According to r2SCAN, orthorhombic Mn2FeGaAl2 (Amm2) has a B0 of 112 GPa. According to r2SCAN, monoclinic Au5Zn (C2/m) has an average volume per atom of 16.9 Å3/atom. According to r2SCAN, Zr3Mn3Sn2Si (P-62m) has an average volume per atom of 18.9 Å3/atom. At the HSE06 level, monoclinic Al4Ge3O12 (C2/m) shows a theoretical VBM–CBM gap of 4.89 eV. According to r²SCAN+rVV10, Ba3Mg4Ir4 (I4/mmm) has a density of 8.29 g/cc, a cohesive energy of the solid of 4.27 eV per atom and a DOS at the Fermi level of 0.30 per eV per atom. According to r2SCAN, InGaF4 (Cc) has a magnetic moment of 0.00 Bohr magnetons per atom. According to r2SCAN, tetragonal BaSrCaH4F2 (I4mm) has an average volume per atom of 16.8 Å3/atom. According to r2SCAN, Ba12Al14O33 (P1) has a magnetic moment of 0.00 Bohr magnetons per atom. At the r2SCAN level, trigonal Ni2Ga3 (P-3m1) shows a shear modulus μ of 60 GPa and a tensile modulus of 157 GPa. According to r2SCAN, Mo4PdHg (Pmma) has a magnetic moment of 0.00 Bohr magnetons per atom. According to r2SCAN, tetragonal Mg4TiO5(110) (I4/mmm) has a work function Φ of 2.09 eV. At the r2SCAN level, tetragonal NbMn6RuAs2 (P4mm) shows a density of 7.55 g/cc, an energy relative to competing phases of 40 meV atom⁻¹, a cohesive energy of the solid of 4.07 eV per atom and a DOS at the Fermi level of 0.56 per eV per atom. According to G0W0@r²SCAN (with r²SCAN's spin-orbit coupling added), cubic SrLaAlGeO6 (F-43m) has a theoretical spin-orbit-corrected G0W0 minimum direct gap of 6.02 eV and a theoretical minimum direct gap minus fundamental gap from G0W0 with spin-orbit coupling of 0.00 eV. At the r2SCAN level, orthorhombic FeCo2NiPt2 (Cmmm) shows a formation energy from the elements of -0.17 eV per atom. According to HSE06, monoclinic Mg2RhTiTaO8 (C2) has a magnetic moment of 0.00 Bohr magnetons per atom. According to G0W0 with spin-orbit coupling, trigonal Sr9Sn3O2 (P-3m1) has a theoretical VBM–CBM gap of 0.38 eV. According to r2SCAN, rhombohedral La2Th2UO10 (R-3m) has a B0 of 174 GPa. According to r2SCAN, the (041) surface of Y5RhSn4 (Cmcm) has a surface energy σ of 0.92 J m⁻². According to r²SCAN+U, orthorhombic Ba15Cu8PdW8O48 (Pmm2) has a shear modulus μ of 59 GPa and a tensile modulus of 151 GPa. At the r²SCAN+U level, trigonal La2WO6 (P-3) shows a B0 of 127 GPa. At the r²SCAN+rVV10 level, SrTh13RuS13 (R3) shows a density of 9.09 g/cc, an energy relative to competing phases of 30 meV atom⁻¹, a cohesive energy of the solid of 6.65 eV per atom and a DOS at the Fermi level of 0.62 per eV per atom. At the r2SCAN level, the (511) surface of Ba2Ag2ZnO2Se2 (Cmce) shows a surface energy σ of 0.53 J m⁻². According to r²SCAN+rVV10, tetragonal Zn5In4Ga4S17 (I-4) has a shear modulus μ of 26 GPa and a tensile modulus of 67 GPa. At the r2SCAN level, monoclinic MgIn14RuO24 (C2) shows an average volume per atom of 12.8 Å3/atom. According to r²SCAN+rVV10, In6IrO12 (R-3) has a formation energy from the elements of -1.65 eV per atom. At the r²SCAN+U level, rhombohedral Rb2Ni2C6O15 (R-3c) shows a shear modulus μ of 13 GPa and a tensile modulus of 36 GPa. According to HSE06+D3, trigonal LuMgAl3Te3S4 (P-3m1) has a theoretical VBM–CBM gap of 2.63 eV. According to the study of doping limits (r²SCAN+rVV10, against HSE06's band edges), Hg3As2Se6 (I-43m) has a p-type doping limit relative to the valence band maximum of 0.10 eV, an n-type doping limit below the conduction band minimum of 0.45 eV and a lower of the n-type and p-type doping limits of 0.10 eV. At the the study of a defect (r²SCAN, against HSE06's band edges, with one trapped carrier's self-interaction removed) level, the point defect P_S in tetragonal LiCuAl2S4 (P-4m2) shows a defect formation energy at mid-gap under the most favorable growth conditions of 0.64 eV. At the r2SCAN level, hexagonal Hf2Mo3N6(11-23) (P6_3/mcm) shows a surface energy σ of 1.51 J m⁻². At the r2SCAN level, Rb32AcTi7O31F (P1) shows a magnetic moment of 0.00 Bohr magnetons per atom. According to r²SCAN+rVV10, orthorhombic RbZnAlF6 (Pnma) has a formation energy from the elements of -3.37 eV per atom.